Simulation summary

amorphous SiO2 with 4.1 OH per nm², reaction O-H* + Si3H8 → O-SiH2(SiH3)* + SiH4, 1.45 nm² cell by HSE06-D3(BJ)//r2SCAN+rVV10 (remark: r2SCAN+rVV10 missed its lab check on barriers; one patch of a glass that a learned potential made; the slab has a lower form) => E_a from the adsorbed state 1.92 eV, energy of the transition state with respect to the separated reactants 1.07 eV
Cl-covered Si(001)-2×1, reaction SiH4(g) + Cl* → SiH3* + HCl(g) (exchange with a surface group; the two bonds swap partners) at a surface Si atom, 2.36 nm² cell by r2SCAN+rVV10 (remark: not checked against measurements; other bonds change too) => activation barrier from the adsorbed state 1.89 eV, E_TS − E(separated reactants) 1.78 eV, reverse activation barrier measured from the adsorbed final state 1.07 eV